Computed values

Q: What does transition-state theory on optB88-vdW//r2SCAN+rVV10 give for the reaction O-[C3H9Si]* + ZnEt2 → O-ZnEt* + [C3H9Si]Et (ZnEt2 = diethylzinc) at a full inhibitor layer of (dimethylamino)trimethylsilane (bound by SiMe3(NMe2) + H* → SiC3H9* + C2H7N; 2.8 per nm²) on amorphous SiO2 film surface with an areal OH density of 4.1/nm² (1.45 nm² cell, gas at 10 Pa) (remark: not checked against measurements; one patch of a glass that a learned potential made; the slab has a lower form; with estimated vibrations)?
A: The log10 of the first-order rate constant for reaction of the adsorbed species, in s⁻¹, at 250 °C is -9.5.

Task: estimate the transition-state theory on ωB97M-V//r2SCAN+rVV10 result for the reaction N-H* + CoCp(CO)2 → N-Co(CO)2* + CpH (CoCp(CO)2 = dicarbonyl(cyclopentadienyl)cobalt) on amorphous Si3N4 film surface with NH2 and NH site densities of 4.3 and 4.3 nm⁻², respectively (1.16 nm² cell, gas at 10 Pa) (remark: r2SCAN+rVV10 missed its lab check on sticking probabilities; its edge-sharing tetrahedra may be unusually reactive; one patch of a glass that a learned potential made; the slab has a lower form; with estimated vibrations).
Answer: log10 of the first-order rate constant for reaction of the adsorbed species, in s⁻¹, at 250 °C -8.2